{"formula": "wurtzite GaN containing 8.33 at.% lutetium relative to total cations", "case": "unstressed single-domain crystal, disorder represented by a single Ga44Lu4N48 quasirandom cell", "xc": "r2SCAN+rVV10", "remark": "this method missed its lab check", "piezoelectric coefficient d33 [pm/V]": 4.3, "piezoelectric coefficient d31 [pm/V]": -2.1, "piezoelectric coefficient d15 [pm/V]": -3.4, "effective piezoelectric coefficient d33,f of a clamped film along c [pm/V]": 3.03}
{"formula": "wurtzite AlN co-doped with Ca (16.7% of cation sites) and V (8.33% of cation sites)", "case": "unstressed single-domain crystal, disorder represented by a single Al36Ca8V4N48 quasirandom cell", "xc": "r2SCAN+rVV10", "remark": "this method missed its lab check", "piezoelectric coefficient d33 [pm/V]": 8.6, "piezoelectric coefficient d31 [pm/V]": -3.5, "piezoelectric coefficient d15 [pm/V]": -4.7, "effective piezoelectric coefficient d33,f of a clamped film along c [pm/V]": 5.63}
{"formula": "wurtzite AlN containing 25 at.% gadolinium relative to total cations", "case": "unstressed single-domain crystal, disorder represented by a single Al36Gd12N48 quasirandom cell", "xc": "r2SCAN meta-GGA", "remark": "the same calculation in r2SCAN+rVV10 missed its lab check", "piezoelectric coefficient d33 [pm/V]": 9.8, "piezoelectric coefficient d31 [pm/V]": -4.4, "piezoelectric coefficient d15 [pm/V]": -5.2, "effective piezoelectric coefficient d33,f of a clamped film along c [pm/V]": 6.07}
{"formula": "wurtzite GaN co-doped with Be (16.7% of cation sites) and Zr (16.7% of cation sites)", "case": "unstressed single-domain crystal, disorder represented by a single Ga32Be8Zr8N48 quasirandom cell", "xc": "r2SCAN meta-GGA", "remark": "the same calculation in r2SCAN+rVV10 missed its lab check", "piezoelectric coefficient d33 [pm/V]": 9.9, "piezoelectric coefficient d31 [pm/V]": -3.8, "piezoelectric coefficient d15 [pm/V]": -1.9, "effective piezoelectric coefficient d33,f of a clamped film along c [pm/V]": 6.66}
{"formula": "Sc-substituted wurtzite AlN (25% of all cation sites) with neighboring c-plane cation layers filled one by one", "case": "monodomain state, Al36Sc12N48 cell at its equilibrium lattice parameters", "xc": "DFT (PBEsol)", "piezoelectric coefficient d33 [pm/V]": 8.2, "piezoelectric coefficient d31 [pm/V]": -3.4, "piezoelectric coefficient d15 [pm/V]": -6.7, "effective piezoelectric coefficient d33,f of a clamped film along c [pm/V]": 5.34}
{"formula": "wurtzite AlN containing 4.17 at.% antimony relative to total cations", "case": "unstressed single-domain crystal, disorder represented by a single Al46Sb2N48 quasirandom cell", "xc": "r2SCAN+rVV10", "remark": "this method missed its lab check", "piezoelectric coefficient d33 [pm/V]": 3.9, "piezoelectric coefficient d31 [pm/V]": -1.7, "piezoelectric coefficient d15 [pm/V]": -1.8, "effective piezoelectric coefficient d33,f of a clamped film along c [pm/V]": 2.94}
{"formula": "wurtzite GaN:Ti with 18.8% cation-site substitution and 6.25% of cation sites vacant for charge compensation", "case": "unstressed single-domain crystal, disorder represented by a single Ga36Ti9N48 quasirandom cell", "xc": "HSE06 hybrid DFT", "remark": "the same calculation in r2SCAN+rVV10 missed its lab check", "piezoelectric coefficient d33 [pm/V]": 4.5, "piezoelectric coefficient d31 [pm/V]": -1.7, "piezoelectric coefficient d15 [pm/V]": -1.8, "effective piezoelectric coefficient d33,f of a clamped film along c [pm/V]": 3.39}
{"formula": "wurtzite AlN co-doped with Li (12.5% of cation sites) and Si (25% of cation sites)", "case": "unstressed single-domain crystal, disorder represented by a single Al30Si12Li6N48 quasirandom cell", "xc": "DFT-LDA", "remark": "the same calculation in r2SCAN+rVV10 missed its lab check", "piezoelectric coefficient d33 [pm/V]": 6.9, "piezoelectric coefficient d31 [pm/V]": -2.7, "piezoelectric coefficient d15 [pm/V]": -2.9, "effective piezoelectric coefficient d33,f of a clamped film along c [pm/V]": 5.21}
{"formula": "Pca2₁ HfO2 with 3.12% Pb on cation sites, compensated by vacancies on 1.56% of O sites", "case": "0 GPa, Hf31PbO63 quasirandom supercell, single configuration, single domain, 1-axis on the long axis, 3-axis on the polarization vector as defined from cubic fluorite", "xc": "r2SCAN meta-GGA", "remark": "not checked against measurements", "piezoelectric coefficient d33 [pm/V]": -1.4, "piezoelectric coefficient d31 [pm/V]": -3.9, "piezoelectric coefficient d32 [pm/V]": -2.3, "piezoelectric coefficient d15 [pm/V]": -3.4, "piezoelectric coefficient d24 [pm/V]": 6.5, "effective piezoelectric coefficient d33,f of a clamped film along c [pm/V]": -3.11}
{"formula": "wurtzite GaN with Zn on 12.5% of the cation sites and compensating vacancies on 4.17% of the N sites", "case": "stress-free, one quasi-random Ga42Zn6N46 cell, single domain", "xc": "DFT-LDA", "remark": "the same calculation in r2SCAN+rVV10 missed its lab check", "piezoelectric coefficient d33 [pm/V]": 3.2, "piezoelectric coefficient d31 [pm/V]": -1.8, "piezoelectric coefficient d15 [pm/V]": -4.0, "effective piezoelectric coefficient d33,f of a clamped film along c [pm/V]": 2.30}
{"formula": "wurtzite GaN co-doped with Ca (25% of cation sites) and Hf (25% of cation sites)", "case": "unstressed single-domain crystal, disorder represented by a single Ga24Ca12Hf12N48 quasirandom cell", "xc": "DFT (PBEsol)", "remark": "the same calculation in r2SCAN+rVV10 missed its lab check", "piezoelectric coefficient d33 [pm/V]": 27.4, "piezoelectric coefficient d31 [pm/V]": -10.6, "piezoelectric coefficient d15 [pm/V]": -4.2, "effective piezoelectric coefficient d33,f of a clamped film along c [pm/V]": 12.51}
{"formula": "wurtzite Al0.75Sc0.25N co-doped with Ca (2.08% of cation sites) and Si (2.08% of cation sites)", "case": "unstressed single-domain crystal, disorder represented by a single Al34Sc12SiCaN48 quasirandom cell", "xc": "DFT (PBEsol)", "remark": "the same calculation in r2SCAN+rVV10 missed its lab check", "piezoelectric coefficient d33 [pm/V]": 17.1, "piezoelectric coefficient d31 [pm/V]": -6.4, "piezoelectric coefficient d15 [pm/V]": -3.3, "effective piezoelectric coefficient d33,f of a clamped film along c [pm/V]": 9.94}
{"formula": "wurtzite AlN co-doped with Ca (8.33% of cation sites) and Si (8.33% of cation sites)", "case": "unstressed single-domain crystal, disorder represented by a single Al40Ca4Si4N48 quasirandom cell", "xc": "DFT-LDA", "remark": "the same calculation in r2SCAN+rVV10 missed its lab check", "piezoelectric coefficient d33 [pm/V]": 7.3, "piezoelectric coefficient d31 [pm/V]": -3.0, "piezoelectric coefficient d15 [pm/V]": -4.2, "effective piezoelectric coefficient d33,f of a clamped film along c [pm/V]": 5.19}
{"formula": "wurtzite Al0.75Sc0.25N containing 8.33 at.% boron relative to total cations", "case": "unstressed single-domain crystal, disorder represented by a single Al32Sc12B4N48 quasirandom cell", "xc": "HSE06 hybrid DFT", "remark": "the same calculation in r2SCAN+rVV10 missed its lab check", "piezoelectric coefficient d33 [pm/V]": 14.6, "piezoelectric coefficient d31 [pm/V]": -5.4, "piezoelectric coefficient d15 [pm/V]": -2.5, "effective piezoelectric coefficient d33,f of a clamped film along c [pm/V]": 9.18}
{"formula": "HfO2 in the polar orthorhombic Pca2_1 structure with Gd replacing 6.25% and Si replacing 3.12% of the cations, charge-balanced by vacancies on 1.56% of the O sites", "case": "0 GPa, Hf29Gd2SiO63 quasirandom supercell, single configuration, single domain, 1-axis on the long axis, 3-axis on the polarization vector as defined from cubic fluorite", "xc": "r2SCAN+rVV10", "remark": "not checked against measurements", "piezoelectric coefficient d33 [pm/V]": -1.1, "piezoelectric coefficient d31 [pm/V]": -0.7, "piezoelectric coefficient d32 [pm/V]": -1.7, "piezoelectric coefficient d15 [pm/V]": 2.0, "piezoelectric coefficient d24 [pm/V]": 11.1, "effective piezoelectric coefficient d33,f of a clamped film along c [pm/V]": -1.90}
{"formula": "Mg-substituted wurtzite ZnO (50% of all cation sites) with neighboring c-plane cation layers filled one by one", "case": "monodomain state, Zn24Mg24O48 cell at its equilibrium lattice parameters", "xc": "DFT-LDA", "remark": "the same calculation in r2SCAN+rVV10 missed its lab check", "piezoelectric coefficient d33 [pm/V]": 17.6, "piezoelectric coefficient d31 [pm/V]": -7.6, "piezoelectric coefficient d15 [pm/V]": -10.7, "effective piezoelectric coefficient d33,f of a clamped film along c [pm/V]": 8.62}